Simulation summary

We ran hybrid DFT (HSE06) on the (10-10) surface of Au5Ag (P-62m) (17.2 Å film) and found that its calculated band gap is 0.0 eV. We ran hybrid DFT (HSE06) on tetragonal AgLaMgSi$_2$(100) surface (I-4m2) (slab thickness = 6.4 Å) and found that its calculated band gap is 0.0 eV.